Calculated properties

[r2SCAN] SnGe₁₃ in Imm2, No. 44, Sn_Ge (q = 0) (site 6 of 7), 28-atom supercell: density of states within about 0.4 eV of the Fermi level = 0.026 states/eV per atom
[r2SCAN] Ti₅P₃ in P6₃/mcm, No. 193, Ta_Ti (5-fold site), sublattice concentration 1/20: density of states within about 0.4 eV of the Fermi level = 0.784 states/eV per atom
[optPBE-vdW] CuPdYLa in F4̄3m, No. 216, Li_Cu, sublattice concentration 1/8: density of states within about 0.4 eV of the Fermi level = 0.808 states/eV per atom
[OFR2] NbC in P6̄m2, No. 187: density of states within about 0.4 eV of the Fermi level = 0.764 states/eV per atom
[BEEF-vdW] ordered Cu₂Te₀.₅Se₂.₅ in Pmmn, No. 59: density of states within about 0.4 eV of the Fermi level = 0.592 states/eV per atom
[HSE06] AlPt₅Mg₄ in P4/mmm, No. 123: density of states within about 0.4 eV of the Fermi level = 0.204 states/eV per atom
[LDA] Ni₃Pt₁₃ in Amm2, No. 38, V_Pt (q = 0) (site 6 of 7), 32-atom supercell: density of states within about 0.4 eV of the Fermi level = 1.563 states/eV per atom, spin polarisation near the Fermi level = -18.78 %, net spin moment of the cell = 9.188 μB, largest spin moment on one atom = 0.813 μB
[HISS] La₆NO₅ in C2/m, No. 12: density of states within about 0.4 eV of the Fermi level = 0.333 states/eV per atom
[HSE03] Cu₄Au₂La₃ in C2/m, No. 12: density of states within about 0.4 eV of the Fermi level = 0.596 states/eV per atom
[HSE12s] GaIrCaBa in R3m, No. 160, Ga_Ir (q = 0), 28-atom supercell: density of states within about 0.4 eV of the Fermi level = 0.666 states/eV per atom
[optB86b-vdW] Pd2SbTe3 in P-3: density of states within about 0.4 eV of the Fermi level = 0.479 states/eV per atom
[r2SCAN+SOC] RuWGe₂ in Fm3̄m, No. 225, V_Ru (q = 0), 32-atom supercell: density of states within about 0.4 eV of the Fermi level = 0.927 states/eV per atom
[HSE06] WNbS₃Se in P3m1, No. 156, P_Se (site 1 of 2), P doping level: 25%: density of states within about 0.4 eV of the Fermi level = 0.403 states/eV per atom
[PBEsol] Ga₂InTi₅ in I4/mcm, No. 140, V_Ga (q = 0), 32-atom supercell: density of states within about 0.4 eV of the Fermi level = 1.181 states/eV per atom
[LDA] Si3CGe2 in Cm, neutral Ge interstitial, 36-atom cell: density of states within about 0.4 eV of the Fermi level = 0.104 states/eV per atom
[MS-PBEl] Y6Al2N in Fm-3m, neutral Al vacancy, 36-atom cell: density of states within about 0.4 eV of the Fermi level = 0.839 states/eV per atom
[MS1] Ta₂PdS₄TeSe in Cm, No. 8: density of states within about 0.4 eV of the Fermi level = 0.139 states/eV per atom
[HSE06] Ir₃CrLa₂P₄ in P4̄m2, No. 115 (remark: not the ground state): density of states within about 0.4 eV of the Fermi level = 0.257 states/eV per atom, spin polarisation near the Fermi level = -1.71 %, largest spin moment on one atom = 3.308 μB
[PBEsol] Al₄ZnNi₂Hf in I4/mmm, No. 139, Ni_Zn (q = 0), 32-atom supercell: density of states within about 0.4 eV of the Fermi level = 0.450 states/eV per atom
[HSE06] SnNi₂Hf₂ in P4₂/mnm, No. 136: density of states within about 0.4 eV of the Fermi level = 0.315 states/eV per atom
[r2SCAN+D3(BJ)] Y2Sc6O in Fm-3m, Ti substituting for Y, 1 in 8: density of states within about 0.4 eV of the Fermi level = 1.406 states/eV per atom
[r2SCAN] Au4Zn3In in Pmma, Al substituting for In, 1 in 4: density of states within about 0.4 eV of the Fermi level = 0.230 states/eV per atom
[PBEsol] IrTi₄Zr in C2/m, No. 12: density of states within about 0.4 eV of the Fermi level = 1.223 states/eV per atom
[r2SCAN] Ba2MgAu in R3m: density of states within about 0.4 eV of the Fermi level = 0.946 states/eV per atom